First-principles data

Bi4TeSe2 in C2/m, no. 12; DFT (LDA) (remark: doubtful: it includes the strain energy of another functional's geometry); energy of mixing from Bi4Te3 and Bi4Se3 in the R-3m structure: 12.97 meV/atom